{"formula": "TiCu2Al", "sg": "P4mm", "case": "neutral Ti vacancy (site 2 of 3), 48-atom cell, from the pure elements", "xc": "r2SCAN+D3(BJ)", "remark": "doubtful", "defect formation energy [eV]": 3.67}
{"formula": "B2PSb", "sg": "R3m", "case": "neutral F in an interstitial position, 32-atom cell, from the pure elements", "xc": "SevenNet-l3i5 (machine-learned potential)", "defect formation energy [eV]": -0.81}
{"formula": "Ni5Ge3", "sg": "P6_3/mcm", "case": "neutral Ni vacancy (5-fold site), 32-atom cell, Ni-rich", "xc": "HSE", "remark": "doubtful: it includes the strain energy of another functional's geometry", "defect formation energy [eV]": 0.65}
{"formula": "ordered Ba0.5Ca0.5ZnSn", "sg": "P-3m1", "case": "neutral Ba vacancy, 24-atom cell, from the pure elements", "xc": "OFR2", "remark": "doubtful: it includes the strain energy of another functional's geometry", "defect formation energy [eV]": 3.38}